{"compound": "Ta2Nb3C2N3", "space_group": "P3m1", "system": "P substituting for C (next to 6 Ta), 1 in 8", "method": "HSE06 hybrid DFT", "density of states within about 0.4 eV of the Fermi level [states/eV per atom]": 0.357}
{"compound": "YIr3", "space_group": "C2/m", "method": "PET-OMAD-S (machine-learned potential)", "volume [Å³ per atom]": 17.2}
{"compound": "Ti₂PBi", "space_group": "P6₃/mmc, No. 194", "method": "rev-vdW-DF2", "density of states within about 0.4 eV of the Fermi level [states/eV per atom]": 0.572}
{"compound": "In₈AgCa₂", "space_group": "P4/mmm, No. 123", "system": "Zn_In (site 2 of 3), 1 of 32 replaced", "method": "DFT-LDA", "density of states within about 0.4 eV of the Fermi level [states/eV per atom]": 0.443}